Simulation summary

When monoclinic Tl2BaSn2Te4 [C2/m] is calculated with DFT-HSE06, the mean distance from the Tl site to its 14 nearest neighbours is 3.978 Å.
When monoclinic CsTlLi2Sn2S4 [Cm] is calculated with DFT-PBEsol, the mean distance from the Tl site to its 14 nearest neighbours is 3.643 Å.